Computed values

r2SCAN+U gives monoclinic V(BF$_4$)$_2$ (C2/c) a net magnetization of 0.27 μB per atom.
r2SCAN shifted to the HSE06 gap gives orthorhombic Ba$_4$MnPu$_3$O$_{12}$ (Fmm2) a computed absorption onset relative to the band gap of 0.17 eV, a direct absorption onset at α = 10 μm⁻¹ of 3.00 eV, an α$_{dir}$(589 nm) of 0.00 per μm and an ideal solar cell efficiency for a 0.5 μm thick absorber with direct absorption only of 9.4 %.
r2SCAN meta-GGA predicts that monoclinic PdCuGa$_6$ (C2/m) has a N(E$_F$) of 0.32 per eV per atom.
r2SCAN meta-GGA predicts that tetragonal Fe$_9$ZnGe$_2$ (I4/mmm) has an E$_{form}$ of -0.01 eV per atom.
r2SCAN+rVV10 gives monoclinic NiPS$_3$ (C2/m) a m$_{dh}$* of 3.6 m0, an effective valence band density of states (300 K) of 1.7e+20 per cm³ and a spacing between the uppermost valence band and the next one of like spin of 0.00 eV.
r2SCAN meta-GGA predicts that orthorhombic CuAgAuZn$_2$ (Cmcm) has a N(E$_F$) including spin-orbit coupling of 0.25 per eV per atom.
r2SCAN+rVV10 gives triclinic C$_{26}$H$_{34}$N$_4$ (P$\bar{1}$) a mean atoms-in-molecules (AIM) basin volume for C of 9.0 Å³, a mean atoms-in-molecules (AIM) basin volume for H of 6.4 Å³ and a mean atoms-in-molecules (AIM) basin volume for N of 11.7 Å³.
r2SCAN meta-GGA predicts that rhombohedral LaNiPdAl (R3m) has a colour parameter L* of 81, a CIE 1976 a* coordinate of -1, a color parameter b* of 4 and a chroma (C*$_{ab}$) of 4.
r2SCAN meta-GGA gives cubic TiCoPtIn (F$\bar{4}$3m) a N(E$_F$) of 0.24 per eV per atom.
r2SCAN meta-GGA gives tetragonal YbPdF$_4$ (I4/mcm) a K/μ of 2.89, a longitudinal wave velocity of 4.61 km/s, a transverse elastic wave velocity v$_t$ of 2.24 km/s, a Debye sound velocity v$_D$ of 2.52 km/s, a characteristic Debye temperature Θ of 314 K and a minimum lattice thermal conductivity κ$_{min}$ of 0.89 W/m·K.
r2SCAN meta-GGA gives tetragonal ordered Sr$_{0.5}$Ca$_{0.5}$MoO$_4$ (I$\bar{4}$m2) an energy separation between the two highest valence bands of 0.00 eV.
r2SCAN meta-GGA gives BaMgZnSn2 (I-4m2) a cell volume per atom of 27.7 Å3/atom.
HSE06 hybrid DFT gives Cu2V3W(PO4)6 (P1) a size of the largest magnetic moment inside any vanadium atomic sphere of 1.52 μB, a size of the largest magnetic moment inside any copper atomic sphere of 0.72 μB and a size of the largest magnetic moment inside any tungsten atomic sphere of 0.30 μB.
r2SCAN meta-GGA predicts that orthorhombic Sc$_3$GaS (Pnma) has a net magnetization of 0.00 μB per atom.
r2SCAN meta-GGA predicts that monoclinic MnSc$_2$Se$_2$S$_2$ (Cm) has a stiffness coefficient c$_{46}$ of -0.4 GPa.
r2SCAN+U predicts that orthorhombic RbMn$_4$(PO$_4$)$_3$ (Pnnm) has a paramagnetic Curie–Weiss temperature of -30 K.
r2SCAN+rVV10 predicts that triclinic (NH$_4$)$_2$Si(NH$_3$)S$_3$·2NH$_3$ (P$\bar{1}$) has a mean atoms-in-molecules (AIM) basin volume for Si of 5.2 Å³, a mean atoms-in-molecules (AIM) basin volume for N of 17.4 Å³, a mean atoms-in-molecules (AIM) basin volume for H of 3.3 Å³ and a mean atoms-in-molecules (AIM) basin volume for S of 35.3 Å³.
r2SCAN+rVV10 predicts that monoclinic C$_7$H$_7$CuNO$_6$ (C2/c) has an electron occupation of the 2p subshell per nitrogen atom of 3.2, an occupied N 2p band center relative to the valence band maximum of -4.62 eV, an electron occupation of the 1s subshell per hydrogen atom of 0.5, an occupied H 1s band center relative to the valence band maximum of -7.12 eV, an electron occupation of the 3d subshell per copper atom of 9.2 and an occupied Cu 3d band center relative to the valence band maximum of -1.76 eV.
r2SCAN meta-GGA predicts that cubic MoCrCo$_2$ (Fm$\bar{3}$m) has a molybdenum site moment of 0.21 μB, a chromium site moment of 2.61 μB and a cobalt site moment of 1.53 μB.
r2SCAN meta-GGA gives cubic Y$_4$PtZn (F$\bar{4}$3m) an E$_{form}$ of -0.61 eV per atom.
r2SCAN meta-GGA gives Ti8CoAu3 (P4/mmm) a V$_{zz}$ at the Co nucleus of -1.28 ×10²¹ V/m², an asymmetry parameter η of the Co EFG tensor of 0.00, a Co quadrupolar coupling magnitude of 13.0 MHz and a highest Co NQR frequency of 2.78 MHz.
r2SCAN meta-GGA gives tetragonal La$_2$RuIr$_3$Ge$_4$ (P$\bar{4}$m2) an average interband ε₂ between 800 and 2500 nm of 31.
r2SCAN meta-GGA gives monoclinic KNdPdO$_3$ (C2/m) a G of 46.4 GPa, a Young's modulus of elasticity of 117 GPa, a Poisson's ratio of 0.26, a density ρ of 5.99 g/cm^3, a bulk modulus B of 70.6 GPa and a universal anisotropic index of 1.9.
r2SCAN meta-GGA gives Au6Zn2Al (C2/m) an interband contribution to ε$_2$ at 0.5 eV of 53, an interband contribution to ε$_2$ at 0.75 eV of 71, an interband contribution to ε$_2$ at 1 eV of 52, an interband contribution to ε$_2$ at 1.25 eV of 31, an interband contribution to ε$_2$ at 1.5 eV of 22 and an interband contribution to ε$_2$ at 2 eV of 16.